Within hybrid DFT (HSE06), lithium metaplumbate (Li₂PbO₃) (C2/c, No. 15) is found to have a theoretical band gap of 2.75 eV.

AlCoRu (Cmcm, No. 63) was studied in PET-OMat-S (machine-learned potential), where its formation energy equals -0.20 eV/atom.

Within DFT-PBEsol, HfMoTa₄ (P-1, No. 2) is found to have a volume of 17.8 Å³/atom.

BaGa₂In₂Sc₄Sr (Amm2, No. 38) was studied in PET-OMat-S (machine-learned potential), where its lowest optical phonon at the zone centre (negative if imaginary) equals 60.15 cm⁻¹.

Cu₂PSe₄ (I-42m, No. 121) was studied in DFT (r2SCAN), where its formation energy equals -0.18 eV/atom.

Within hybrid DFT (HSE06), C₄TaZr₃ (Cmmm, No. 65) is found to have a theoretical band gap of 0.00 eV.

Within TPSS, α-Sn (Fd-3m) is found to have a density of states within about 0.2 eV of the Fermi level of 0.071 states/eV per atom.

Within optB86b-vdW, KRbBi2S4 (C2) is found to have an electron effective mass of 0.51 m_e.

Within SevenNet-l3i5 (machine-learned potential), ReSSe₃W (Pmn2₁, No. 31) (remark: doubtful: it includes the strain energy of another functional's geometry) is found to have a formation energy of -0.43 eV/atom.

CaGe₂YZn₂ (P-3m1, No. 164) was studied in PET-OMat-S (machine-learned potential), where its shear modulus (Hill average) equals 43.13 GPa, its Young's modulus (Hill average) equals 104.5 GPa, its elastic constant C11 equals 155.2 GPa, its elastic constant C12 equals 37.05 GPa, its elastic constant C13 equals 34.07 GPa and its elastic constant C33 equals 66.86 GPa.

Within hybrid DFT (HSE06), Be₂S₃TeZn₂ (Amm2, No. 38) (4 GPa) is found to have a theoretical smallest direct gap of 2.644 eV.

Within MS1, LiInTe2 (P-3m1) (+1.5% uniaxial strain along [11-20], other dimensions held) is found to have an energy relative to the unstrained cell of 0.922 meV/atom and a uniaxial stress, positive in tension of 0.914 GPa.

Cl₅Cs₂Sc (P4/mmm, No. 123) was studied in DFT-PBEsol, where its elastic constant C33 equals 53.61 GPa, its elastic constant C44 equals 5.98 GPa, its Poisson's ratio (Hill average) equals 0.254, its longitudinal speed of sound in a polycrystal equals 2.713 km/s, its transverse speed of sound in a polycrystal equals 1.557 km/s and its elastic Debye temperature equals 158.7 K.

Ag₅Si (Amm2, No. 38) was studied in DFT-PBEsol, where its lattice constant a equals 4.586 Å, its lattice constant b equals 8.555 Å, its lattice constant c equals 4.966 Å, its density equals 9.673 g/cm³, its mean distance to the nearest neighbour equals 2.801 Å and its mean distance from Si to its 12 nearest neighbours equals 2.830 Å.

NaGeCl3 (R3c) (+2.25% biaxial strain in the (0001) plane) was studied in PET-OMat-S (machine-learned potential), where its volume equals 32.7 Å³/atom.

Within revTPSS, AuPd₂Zn₃ (P4/mmm, No. 123) is found to have a density of states within about 0.2 eV of the Fermi level of 0.298 states/eV per atom.

Within DD-RSH-CAM, CaSeTe₃Zn₃ (R3m, No. 160) is found to have a theoretical smallest direct gap of 2.753 eV.

Sb₂Sc₃Se (Immm, No. 71) (under uniaxial strain of -2.4% in the [100] direction) was studied in MGGAC, where its density of states within about 0.2 eV of the Fermi level equals 0.346 states/eV per atom.

Cd₂Ga₂S₅ (P-3m1, No. 164) was studied in rVV10 (remark: doubtful: the gap is so narrow that the bands may be crossed or inverted), where its theoretical smallest direct gap equals 0.127 eV.

Within DFT (r2SCAN), Nb₃Ru (Fm-3m, No. 225) is found to have a density of states within about 0.2 eV of the Fermi level of 0.560 states/eV per atom and a mean Fermi velocity of 5.475 10⁵ m/s.

Within PET-OMat-S (machine-learned potential), Al₂GaN₂P (I-4m2, No. 119) (remark: without LO-TO splitting) is found to have a highest zone-center phonon of 588 cm-1.

WVGe2Si2 (Cm) was studied in HSE12s+SOC, where its theoretical band gap equals 0.00 eV.

Within hybrid DFT (HSE06), tetragonal SiS2 (I-42d) (-0.8% biaxial strain in the (100) plane) is found to have a theoretical band gap of 4.17 eV.

CdSeTe₂Zn₂ (P3m1, No. 156) was studied in DFT-PBEsol, where its formation energy equals -0.41 eV/atom.